DFT results

SiO2/Si0.75Ge0.25(001) strained to Si, Si dangling bond (backed by two Si and one Ge, a centre of the Pb family) near the interface, 0.9 Å into the Si0.75Ge0.25 from interface 1, total charge 0, reaction: Si-F + H2O → Si-OH + HF
functional: HSE06 + transition-state theory with a kT/h prefactor
remark: one path at one site in one model; not checked against measurements
log10 of the zero-point-corrected reverse rate per second (at 125 °C): 1.6
log10 of the zero-point-corrected reverse rate per second (at 400 °C): 6.5

near-interface oxygen vacancy at the Al2O3/In0.5Ga0.5As(001) interface with cation termination, 0.0 Å into the amorphous Al2O3 from interface 2, the lower cation-terminated (001) face of In0.5Ga0.5As against Al2O3, total charge +1, reaction: H in the O vacancy → the vacancy + H on a nearby anion
functional: HISS + transition-state theory with a kT/h prefactor
remark: one path at one site in one model; the products have a lower arrangement; not checked against measurements
log10 of the zero-point-corrected reverse rate per second (at 125 °C): 3.6
log10 of the zero-point-corrected reverse rate per second (at 400 °C): 7.6

an O vacancy near the interface of SiO2 on the polar faces of Al0.25Ga0.75N, 1.4 Å into the amorphous SiO2 from interface 1, the metal face, (0001), of Al0.25Ga0.75N against SiO2, total charge +1, reaction: H in the O vacancy → the vacancy + H on a nearby anion
functional: r²SCAN + transition-state theory with a kT/h prefactor
remark: one path at one site in one model; the products have a lower arrangement; not checked against measurements
log10 of the zero-point-corrected reverse rate per second (at 125 °C): -6.3
log10 of the zero-point-corrected reverse rate per second (at 400 °C): 1.8